According to r²SCAN molecular dynamics, the recoil ejection of AlH from the surface of (111) surface of aluminum, initially bare, with 10.9 hydrogen atoms added per square nanometer (kick along the outward normal to the group AlH as a whole, which has 3 Al-Al and 3 Al-H bonds to the surface and whose Al lies 1.58 Å below the highest atom, 0.83 nm² cell at 0 K, one trajectory after a recoil of 4.123 eV, the departing fragment being the kicked atoms with any ligands that hung on them, less any that have broken away) (remark: the fragment may still share charge with the slab where its flight was stopped) has a KE_⊥ of the departing fragment at 9.92 fs of 3.44 eV, a KE_⊥ of the departing fragment at 21.53 fs of 2.32 eV, a KE_⊥ of the departing fragment at 36.63 fs of 1.28 eV, a KE_⊥ of the departing fragment at 52.77 fs of 1.31 eV, a KE_⊥ of the departing fragment at 69.83 fs of 0.80 eV and a KE_⊥ of the departing fragment at 94.53 fs of 0.50 eV.

According to r²SCAN molecular dynamics, the recoil ejection of Si(CH3) from the surface of α-cristobalite SiO2(101) with 4.9 Si-CH3 per nm² (centre-of-mass kick of 27.35 eV on Si(CH3) along the outward normal, anchored by 3 Si-O bonds, Si 2.42 Å under the highest atom, 1.63 nm² cell, 0 K, one trajectory, fragment defined as the kicked atoms plus attached ligands, excluding any that came off) has a KE_⊥ of the departing fragment at 4.89 fs of 24.32 eV, a KE_⊥ of the departing fragment at 9.84 fs of 18.74 eV, a KE_⊥ of the departing fragment at 15.82 fs of 13.00 eV, a KE_⊥ of the departing fragment at 23.05 fs of 9.29 eV, a KE_⊥ of the departing fragment at 31.38 fs of 6.09 eV and a KE_⊥ of the departing fragment at 220.41 fs of 0.25 eV.

According to r²SCAN molecular dynamics, the recoil ejection of Hf(NH2) from the surface of aminated monoclinic HfO2(001), with 3.8 bridging NH2 and 3.8 bridging OH per nm² (kick along the outward normal to the group Hf(NH2) as a whole with ligands that it shared with its neighbours, which has 5 Hf-O and 1 N-Hf bonds to the surface and whose Hf lies 2.15 Å below the highest atom, 1.06 nm² cell at 0 K, one trajectory after a recoil of 14.65 eV, the departing fragment being the kicked atoms with any ligands that hung on them, less any that have broken away) (remark: may be off, as the trajectory didn't conserve energy well) has a KE_⊥ of the departing fragment at 14.8 fs of 12.34 eV, a KE_⊥ of the departing fragment at 29.8 fs of 9.66 eV, a KE_⊥ of the departing fragment at 46.3 fs of 7.39 eV, a KE_⊥ of the departing fragment at 65.8 fs of 5.17 eV, a KE_⊥ of the departing fragment at 92.8 fs of 2.53 eV and a KE_⊥ of the departing fragment at 128.8 fs of 1.37 eV.

At the r²SCAN molecular dynamics level, the recoil ejection of GaF from the surface of rearranged form of fluorinated β-Ga2O3(010), with terminal F and bridging F (outward-normal kick to the whole GaF group incl. shared ligands, 2 Ga-O, 3 Ga-F and 1 F-Ga bonds to the surface, Ga 1.57 Å below the highest atom, 1.37 nm² cell, 0 K, one trajectory, 14.49 eV recoil, departing fragment = kicked atoms plus ligands that stayed on them, minus any that broke away) shows a KE_⊥ of the departing fragment at 9.47 fs of 12.55 eV, a KE_⊥ of the departing fragment at 20.1 fs of 9.69 eV, a KE_⊥ of the departing fragment at 32.06 fs of 7.56 eV, a KE_⊥ of the departing fragment at 44.54 fs of 5.50 eV, a KE_⊥ of the departing fragment at 62.05 fs of 2.83 eV and a KE_⊥ of the departing fragment at 83.26 fs of 1.90 eV.

According to r²SCAN molecular dynamics, the recoil ejection of W from the surface of (110) surface of tungsten, initially bare, with 7.1 chlorine atoms added per square nanometer (kick along the outward normal to the W atom, which has 10 W-W and 2 W-Cl bonds to the surface and lies 1.93 Å below the highest atom, 0.85 nm² cell at 0 K, one trajectory after a recoil of 13.18 eV, the departing fragment being the kicked atoms with any ligands that hung on them, less any that have broken away) has a KE_⊥ of the departing fragment at 15.07 fs of 11.83 eV, a KE_⊥ of the departing fragment at 31.36 fs of 8.55 eV, a KE_⊥ of the departing fragment at 47.26 fs of 6.49 eV, a KE_⊥ of the departing fragment at 69.23 fs of 4.76 eV, a KE_⊥ of the departing fragment at 95 fs of 3.22 eV and a KE_⊥ of the departing fragment at 121.79 fs of 2.17 eV.